Simulation summary

TiCl4* + AlCl2* → AlCl3* + TiCl3* on Al3Ti(110) (Al termination); optB88-vdW//rev-vdW-DF2 (remark: the same calculation in rev-vdW-DF2 missed its lab check); ETS − EIS, with the reactants adsorbed separately as the initial state 0.38 eV
reaction Ru(chd)* → Ru(cyclo[CH2CHCHCHCHCH])* + H* on Ru(10-11), chd: 1,3-cyclohexadiene; rev-vdW-DF2 (remark: this method puts whole depositions too far uphill); ΔE of reaction with adsorbates at infinite separation -0.67 eV
the gas-phase reaction TiCp2Cl2 + SiH4 → TiCp2HCl + SiH3Cl; transition-state theory on ωB97M(2)//PBE0-D3(BJ) (remark: not checked against measurements); log10 of the rate per molecule in s⁻¹ at a co-reactant partial pressure of 100 Pa and 200 °C -10.9; log10 of the rate per molecule in s⁻¹ at a co-reactant partial pressure of 100 Pa and 300 °C -8.5; log10 of the rate per molecule in s⁻¹ at a co-reactant partial pressure of 100 Pa and 400 °C -6.8
beta-Si3N4 [P63/m], interstitial H; DFT-HSE06; dNN(H–N) at q = +1 1.09 Å; dNN(H–Si) at q = -1 1.60 Å
rhodium aluminide [Pm-3m]; DFT-r2SCAN (remark: not checked against measurements); bulk Sharvin conductance per unit area in the [110] direction at room temperature 0.412 ×10¹⁵ S/m²
amorphous InGaZnO4 quenched at 270 K/ps, O atom (bonded to 2 In and 2 Zn; 3.03 Å from the defect) at interstitial H (charge -1; as a hydroxyl; nearest metals Ga at 2.5 Å, Ga at 2.6 Å, Zn at 2.6 Å, In at 2.7 Å and Ga at 2.8 Å); DFT-r2SCAN (remark: not checked against measurements; a learned potential made the glass; it may ionize in a larger cell; metals trap two of the electrons, and in HSE06 such forms are almost never as stable as charge +1; includes a lasting rearrangement of the glass; without the cell's charged background, about 0.2 eV higher per unit of positive charge; with the core hole its sign may differ); initial-state O 1s binding energy relative to the average for oxygen in the defect-free film 0.07 eV; change in the atom's initial-state O 1s binding energy on introducing the defect 0.28 eV
Na1 Si6 [Cmcm], r2SCAN structure, axes a < b < c; PBEsol + Boltzmann transport with a constant relaxation time (remark: the same calculation in r2SCAN missed its lab check on Hall coefficients for a constant mean free path; so anisotropic that a polycrystal's value can lie far from the mean); normal Hall coefficient at 295 K (low field along a, negative for n-type conduction) -13.7 ×10⁻¹⁰ m³/C; ordinary low-field Hall coefficient RH for B ∥ b at 295 K (negative for electrons) -3.28 ×10⁻¹⁰ m³/C; initial slope dρ_H/dB of the ordinary Hall resistivity at 295 K for B ∥ c (negative if electron-like) -1.73 ×10⁻¹⁰ m³/C; ordinary Hall coefficient R0 in the weak-field limit at 295 K, averaged over directions (negative for electron-like carriers) -6.24 ×10⁻¹⁰ m³/C
tungsten cluster (n = 2) on a monolayer MoS2 support, lowest heaped or upright form; r2SCAN+rVV10; minimum intra-cluster W-W bond length 2.22 Å; shortest bond length to surface S 2.40 Å; sum of the Bader charges of the cluster atoms 0.69 e; ms of the cluster (Hirshfeld, net) 1.3 Bohr magnetons; E_adh, frozen free-cluster reference (positive = bound) 2.26 eV
wurtzite aluminum nitride [P63mc], Li_{Al}-O_{N} associate, in its lowest form at each charge; DFT-r2SCAN (remark: the spin is unsure; not checked against measurements); relaxation volume at charge +1, Fermi level at the top of the valence band 2.3 Å3; relaxation volume in charge state +1 with the Fermi level at the conduction band minimum 9.0 Å3; gradient of formation energy against tensile biaxial strain, (001) plane, charge +1, p-type limit (EF at VBM) 14 meV/%; rate of change of the formation energy with uniaxial-stress tensile strain along [100], q = +1, Fermi energy at the valence band edge, lowest value over orientations -13 meV/%; formation energy change per unit tensile strain under [100] uniaxial stress, highest value over orientations, q = +1, EF at the valence band maximum 41 meV/%
the gas-phase ligand exchange Si(CH3)4 + Si2H6 → SiH(CH3)3 + CH3SiH2SiH3; transition-state theory with Eckart tunneling on ωB97M-V//ωB97X-D3(BJ) (remark: not checked against measurements); decadic logarithm of the reaction rate constant in cm³ per molecule per second at 100 °C in the high-pressure limit -55.7; decadic logarithm of the reaction rate constant in cm³ per molecule per second at 200 °C in the high-pressure limit -46.9; decadic logarithm of the reaction rate constant in cm³ per molecule per second at 300 °C in the high-pressure limit -41.2; decadic logarithm of the reaction rate constant in cm³ per molecule per second at 400 °C in the high-pressure limit -37.2
gas-phase reaction CH3CH2SH + Si(OH)(OSiH3)3 → H2O + Si(OSiH3)3(SCH2CH3), second reactant: a molecular model of a lone silanol; surface modeled: silica; r2SCAN-D4//ωB97X-D3(BJ) (remark: not checked against measurements); ΔH_rxn at 298 K 52.8 kJ mol⁻¹
amorphous SiO2 film surface with an areal OH density of 4.1/nm², MoCl5 adsorbed on a full inhibitor layer of butylphosphonic acid (bound by BuPO3H2 + OH* → PC4H10O3* + H2O; 3.4 per nm²), 1.45 nm² cell; r2SCAN+rVV10 (remark: not checked against measurements; one patch of a glass that a learned potential made; the slab has a lower form); molecular ΔE_ads (negative for binding) -0.80 eV
gaseous GaH2(NMe3)⁺, singlet, cation of: dihydrido(trimethylamine)gallium; ωB97X-D3(BJ); ZPE correction 3.756 eV
the gas-phase ion-pair formation e⁻ + GaMe3(OH2) → GaMe2(OH2)⁺ + CH3⁻ + e⁻; r2SCAN-D4//ωB97X-D3(BJ) (remark: not checked against measurements); 0 K thermochemical threshold energy 8.33 eV
Ge-doped GaN (P63mc, 1.39% of N sites substituted, 6.1×10²⁰ cm⁻³), periodic array of neutral dopants, at the undoped r2SCAN lattice, site symmetry 3m; DFT-r2SCAN (remark: not checked against measurements); avg. NN bond length at the Ge atom 2.251 Å; smallest interatomic separation between Ge and its nearest neighbors (NN) 2.231 Å; longest Ge nearest-neighbor bond length 2.258 Å; magnitude of the Ge off-centring from the lattice site 0.05 Å; supercell magnetic moment per dopant atom 1 Bohr magnetons; avg. NN bond length of the replaced host atom (undoped) 1.948 Å
tungsten [Im-3m], S_{W}; r2SCAN + defect scattering theory (remark: spin-orbit coupling would change it); residual resistivity increase per at.% of defects, dilute limit 10.6 μΩ cm per at.%